At the PET-MAD-S 1.6 (machine-learned potential) level, the point defect Ta_Mo in Al2MoO6 (P4_2/mnm) (1/4 substitution) shows a substitution energy of -1.9 eV.

According to MS-B86bl, the point defect Y_Hf in HfNb3O6 (R-3) (1/4 substitution) (remark: doubtful: it includes the strain energy of another functional's geometry) has a substitution energy of 0.5 eV.

At the PET-OMAD-S (machine-learned potential) level, the point defect Sb_Cu in distrontium cuprate (Immm) (1/5 substitution) shows a substitution energy of 0.0 eV.

According to hybrid DFT (HSE06), the point defect Cd_Al (next to 2 Ag and 10 Al) in Ag5Al6 (C2/m) (1/18 substitution) (remark: doubtful: it includes the strain energy of another functional's geometry) has a substitution energy of 0.6 eV.